Within PET-OMat-S (machine-learned potential), Ge at the As position (Ge_As) (site 1 of 2) in Ga4PAs2Sb (Pm) (1 in 8) is found to have a substitution energy E_sub of 0.82 eV.

Within PBEsol, Ti3MoCo2Si3 (Amm2) is found to have an electronic density of states near the Fermi level (within about 0.4 eV) of 0.567 states/eV per atom.

In at the Fe position (In_Fe) in FeZrBr6 (C2/m) (1 in 4) was studied in r2SCAN0, where its calculated largest Eg near the Fermi energy equals 3.104 eV, its calculated energy gap between occupied and unoccupied states equals 0.685 eV, its total magnetization of the cell equals 3 μ_B and its largest atomic spin magnetic moment equals 3.748 μ_B.

Within PBEsol+D3, the (010) BaN3Cl surface (P2_1/m) (4.4 Å film) is found to have an ionization energy of 6.48 eV.

A sheet of Ag2WSe4 (I-42m) (1 layer) was studied in vdW-DF3-opt1, where its ionization energy equals 5.22 eV.

Sb at the Se position (Sb_Se) (next to 3 Hf) in Hf2ZrS4Se2 (P3m1) (1 in 8) was studied in r2SCAN+D3(BJ), where its calculated energy gap between occupied and unoccupied states equals 0.000 eV.

BaMgAl2 (C2/m) was studied in r2SCAN, where its a-axis length equals 8.152 Å, its b equals 4.709 Å, its c-axis lattice parameter equals 6.783 Å, its crystal density equals 3.001 g/cm³, its mean nearest-neighbour distance equals 3.012 Å and its average distance between Mg and its 6 nearest neighbours equals 2.799 Å.

Within PET-OMat-S (machine-learned potential), NaLiMn3Te4 (Cm) is found to have an arithmetic mean of the Voigt and Reuss shear moduli of 7.41 GPa, an E_VRH of 19.67 GPa, a highest Γ-point phonon frequency of the simulation cell of 270.5 1/cm, an enthalpy of mixing ΔH_mix from the Cm end members Na2Mn3Te4 and Li2Mn3Te4 of -4.055 meV per atom, a Poisson's ratio (Voigt–Reuss–Hill average) of 0.328 and a polycrystalline longitudinal sound velocity of 2.583 km s⁻¹.

Within TASK, Ni at the Co position (Ni_Co) in Pt2Co2SiGe (P4mm) (25% Ni) (remark: doubtful) is found to have a total magnetization of the cell of 0.556 μ_B and a largest atomic spin magnetic moment of 0.259 μ_B.

the (11-20) Ca2LaBiO6 surface (R-3) (6.0 Å film) was studied in HSE06, where its conduction band minimum below the vacuum level equals 3.62 eV.

Within r2SCAN+D3(BJ)-ATM, Zr4PdAu (P4/mmm) is found to have an electronic density of states near the Fermi level (within about 0.2 eV) of 0.533 states/eV per atom.

the (010) Hf4NbC2N3 surface (Cm) (4.5 Å film) was studied in HSE12s (remark: doubtful: it includes the strain energy of another functional's geometry), where its surface energy γ equals 1.81 J/m2.

the (11-20) TiCuAl surface (P-6m2) (4.2 Å film) was studied in vdW-DF-C09, where its vacuum work function equals 4.10 eV.

A neutral O vacancy (next to 3 Cd and 1 In) in CuCd6InO8 (P-42m) (32-atom cell, from the pure elements) was studied in PBEsol (remark: doubtful: it relaxed to a cell whose proportions differ from the given one's by over 8%), where its formation enthalpy equals 2.94 eV.

A neutral In vacancy defect (Vac_In) (site 3 of 4) in In7As5Sb2 (Immm) (28-atom cell, from the pure elements) was studied in r2SCAN, where its formation enthalpy equals 1.73 eV.

Within PBEsol, the (11-20) Pd2InGa surface (P6_3/mmc) (8.3 Å film) is found to have a surface energy γ of 1.32 J/m2.